{"compound": "interstitial O near the interface of SiO2 on the polar faces of 4H-SiC (model 3)", "system": "2.8 Å into the amorphous SiO2 from interface 1, the Si face, (0001), of 4H-SiC against SiO2, bonded to 2 Si at charge 0, bonded to 2 Si at charge -2", "method": "TASK", "remark": "one site in one model; the same calculation in HSE06 missed its lab check", "(-1/-2) charge transition level above the VBM of 4H-SiC [eV]": 1.83}